DFT results

Q: What does DFT-r2SCAN give for Fe4Co3Ni [P2/m]?
A: The enthalpy of formation is -0.17 eV/atom.

Task: estimate the r2SCAN+U result for HgNiO2 [R-3m].
Answer: enthalpy of formation -0.84 eV/atom

Task: estimate the r2SCAN+rVV10 result for Pb3O2 [Pbcm].
Answer: enthalpy of formation -1.00 eV/atom

Q: What does DFT-r2SCAN give for Co₅Pd₃ [P4/mmm, no. 123]?
A: The enthalpy of formation is 0.05 eV/atom.

Q: What does DFT-r2SCAN give for Ca₃Hf₂Ge [P2₁/m, no. 11]?
A: The enthalpy of formation is -0.29 eV/atom.

Task: estimate the DFT-r2SCAN result for CaAlO₂ [P2₁/c, no. 14].
Answer: enthalpy of formation -2.97 eV/atom

Q: What does r2SCAN+U give for Ni₃VO₅ [P-1, no. 2]?
A: The enthalpy of formation is -1.57 eV/atom.

Task: estimate the r2SCAN+rVV10 result for Li2C2O4·8H2O [P-1].
Answer: enthalpy of formation -1.21 eV/atom

Q: What does r2SCAN+rVV10 give for AuAl₂TiS₅ [Pc, no. 7]?
A: The enthalpy of formation is -1.16 eV/atom.

Q: What does r2SCAN+U+rVV10 give for CrSnSeO₄ [P-1, no. 2]?
A: The enthalpy of formation is -1.74 eV/atom.

Task: estimate the r2SCAN+rVV10 result for ZnAl2SnO6 [Cm] (no spin).
Answer: enthalpy of formation -2.57 eV/atom

Q: What does r2SCAN+rVV10 give for GeSeS3 [C2/c]?
A: The enthalpy of formation is -0.20 eV/atom.

Q: What does DFT-r2SCAN give for FeGa [P4/mmm, no. 123]?
A: The enthalpy of formation is -0.03 eV/atom.

Q: What does r2SCAN+U give for WBO₄ [I4₁/amd, no. 141]?
A: The enthalpy of formation is -2.31 eV/atom.

Task: estimate the DFT-r2SCAN result for Co₃Pd₃GeSi₂ [P-62m, no. 189].
Answer: enthalpy of formation -0.32 eV/atom

Task: estimate the r2SCAN+rVV10 result for Ti₂Au₅As₂ [Cmcm, no. 63].
Answer: enthalpy of formation -0.44 eV/atom

Task: estimate the r2SCAN+rVV10 result for Sn₃Se₅ [P2₁/m, no. 11].
Answer: enthalpy of formation -0.42 eV/atom

Q: What does DFT-r2SCAN give for PtSi₂O₆ [C2, no. 5]?
A: The enthalpy of formation is -2.13 eV/atom.

Task: estimate the DFT-r2SCAN result for Co2PtB [Cmcm].
Answer: enthalpy of formation -0.12 eV/atom

Q: What does r2SCAN+rVV10 give for zinc-blende cobalt monocarbide?
A: The enthalpy of formation is 0.64 eV/atom.

Task: estimate the DFT-r2SCAN result for perovskite YGaO₃.
Answer: enthalpy of formation -3.00 eV/atom

Q: What does DFT-r2SCAN give for Rb₁₀MoAs₁₄O₂S₂I₂ [P1, no. 1]?
A: The enthalpy of formation is -0.89 eV/atom.

Task: estimate the r2SCAN+U result for MgReO₃ [P-1, no. 2] (treated as non-magnetic).
Answer: enthalpy of formation -2.15 eV/atom

Q: What does DFT-r2SCAN give for TiV₃Co₂AlB₁₂ [Imm2, no. 44]?
A: The enthalpy of formation is -0.60 eV/atom.